Calculated properties

When monoclinic Be2ZnMgSe3S (space group Pm) is calculated with r2SCAN+rVV10, the crystal density is 3.97 g/cc, the decomposition energy (negative if stable) is 53 meV per atom and the cohesive energy (E_coh) is 3.87 eV atom⁻¹.